DFT results

Q: What does PBEsol + SOC give for SnV6Sb (space group Pm-3, #200)?
A: The (1/ρ)(dρ/dT) at room temperature is 0.38 % per K, the electrical resistivity at 77 K is 11 μΩ·cm, the ρ_wire (8 nm, 300 K, best of three axes) is 100 μΩ·cm, the 300 K current-weighted mean free path of conduction electrons is 2.0 nm, the τ_Drude (300 K) is 7.2 fs and the carrier thermal conductivity at room temperature according to the Wiedemann–Franz law is 8.5 W/(m K).

Task: estimate the HSE06 + SOC result for conduction-band electrons in SiS2-type beryllium bromide.
Answer: peak thermoelectric power factor per relaxation time at room temperature 9.0 ×10¹⁰ W/(m K² s), peak thermoelectric power factor per relaxation time at 600 K 30 ×10¹⁰ W/(m K² s) and peak thermoelectric power factor per relaxation time at 900 K 53 ×10¹⁰ W/(m K² s)